DFT results

Au$_{3}$AgPd$_{4}$ (space group R$\bar{3}$m) by DFT (PBEsol) -> near-Fermi-level density of states (DOS, window half-width ≈ 0.4 eV) 0.760 states/eV per atom, highest Γ-point phonon frequency of the simulation cell 203.7 cm⁻¹, energy of mixing ΔE$_{mix}$ (reference states: PdAg and PdAu, both in space group R$\bar{3}$m) -10.96 meV per atom
Ag$_{2}$Pt$_{5}$Pd (space group Immm) by DFT (r2SCAN) -> near-Fermi-level density of states (DOS, window half-width ≈ 0.4 eV) 0.869 states/eV per atom, highest Γ-point phonon frequency of the simulation cell 213.6 cm⁻¹, energy of mixing ΔE$_{mix}$ (reference states: Pd$_{3}$Ag and Pt$_{3}$Ag, both in space group Cmmm) 5.435 meV per atom